Simulation summary

Within PBE+D3, rhombohedral GaP (No. 166) (remark: doubtful: it includes the strain energy of another functional's geometry) is found to have a ΔE relative to the ZB phase of 121.5 meV atom⁻¹. Within CHGNet 0.3.0 (machine-learned potential), monoclinic In<sub>3</sub>AlP<sub>2</sub>As<sub>2</sub> (No. 8) (biaxial ε<sub>∥</sub> = +4.5%, (100) plane) is found to have a volume per atom of 26.9 Å³/atom. Within WC, t-HfO<sub>2</sub> (biaxial ε<sub>∥</sub> = +0.75%, (001) plane) is found to have a computed minimum direct energy gap of 4.585 eV. In the lab, unstrained HfO2 (phase not stated) shows a smallest direct gap of 5.9 eV. A two-dimensional crystal of SnO (in-plane ε<sub>xx</sub> = ε<sub>yy</sub> = -1.6%) was studied in HSE06@PBE, where its computed minimum direct energy gap equals 3.546 eV. hexagonal GaBNP (No. 187) was studied in r2SCAN+rVV10, where its reciprocal of the direction-averaged inverse hole effective mass equals 0.260 mₑ. A two-dimensional crystal of MoReTe<sub>4</sub> (uniaxially strained by +1.6% along a shortest lattice vector) was studied in PBEsol, where its lattice parameter a equals 3.402 Å, its unit cell dimension b equals 6.128 Å, its mean nearest-neighbour (NN) spacing equals 2.678 Å, its thickness between the outermost atoms equals 3.999 Å, its shortest bond length from Mo to its first coordination sphere equals 2.719 Å and its largest Mo–ligand distance in the first coordination shell equals 2.961 Å. Within LAK, monoclinic W<sub>4</sub>MoN<sub>5</sub> (No. 8) (pressurized to 8 GPa) is found to have an average DOS within approximately ±0.2 eV of the Fermi level of 0.493 states/eV per atom. orthorhombic W<sub>2</sub>MoReS<sub>8</sub> (No. 44) (uniaxial strain ∥ [100]: -3.6%, transverse dimensions constant) was studied in PBE+D3(BJ), where its average DOS within approximately ±0.4 eV of the Fermi level equals 0.206 states/eV per atom, its elastic strain energy equals 16.27 meV atom⁻¹ and its applied uniaxial stress (σ > 0 for tension) equals -8.919 GPa.